Calculated properties

SOGGA11 run on SnGeCO6 (P312) (remark: without LO-TO splitting) finished: highest zone-center phonon frequency = 820 cm⁻¹
r²SCAN run on SnSTe (I2_12_12_1), -3% uniaxial strain along [100], other dimensions held finished: energy relative to the unstrained cell = 3.241 meV/atom, uniaxial stress, positive in tension = -1.024 GPa
r²SCAN run on K2SnHfTe3Se (Pm) finished: density = 5.267 g/cm³, mean distance to the nearest neighbour = 3.010 Å, lattice constant a = 7.756 Å, lattice constant b = 4.271 Å, lattice constant c = 8.274 Å, β of the conventional cell = 105.6 °
GGA-PBEsol run on Co2AgAl2 (C2/m) finished: volume = 13 Å³ per atom
HSE06 run on TiSi4C5 (I-4), +1.2% biaxial strain in the (001) plane finished: theoretical smallest direct gap = 2.866 eV
r²SCAN run on Li5HF4 (R-3m), +3% biaxial strain in the (0001) plane finished: lowest optical phonon at the zone centre (negative if imaginary) = 109.1 cm⁻¹, mean electronic relative permittivity = 2.219, long-wavelength refractive index (mean over directions) = 1.490, birefringence (extraordinary less ordinary index) = -0.044
HSE06 run on Ta2Nb3CN4 (P3m1), on the lattice of Ta2W3CN4 finished: theoretical band gap = 0.0 eV
BEEF-vdW run on Pb3CdTe4 (Pmmm), +2% biaxial strain in the (001) plane (remark: without LO-TO splitting) finished: highest zone-center phonon frequency = 106 cm⁻¹
GGA-PBEsol run on Pd2AuZn3 (P4/mmm), +1.5% biaxial strain in the (001) plane, other dimensions held (remark: without LO-TO splitting) finished: highest zone-center phonon frequency = 192 cm⁻¹
LDA run on CdMg4S2Se3 (R3m) finished: volume = 24 Å³ per atom
GGA-PBEsol run on GeSi2 (P-3m1) (remark: without LO-TO splitting) finished: highest zone-center phonon frequency = 487 cm⁻¹
B3PW91 run on Sn2GeSiO8 (C2/m) finished: theoretical smallest direct gap = 3.685 eV
mBJ run on Ca6Pb2NF (Fm-3m) finished: theoretical band gap = 0.5 eV
GGA-PBEsol run on LiBa2TiO6 (Fm-3m), on the lattice of LiBa2RuO6 (remark: doubtful: two programs disagree under PBEsol) finished: net magnetic moment = 0.3 μB per atom
GGA-PBEsol run on CdSiF6 (R-3) (remark: without LO-TO splitting) finished: highest zone-center phonon frequency = 688 cm⁻¹
r²SCAN run on Fr2Ag5AuS4 (C2/m) finished: bulk modulus = 12 GPa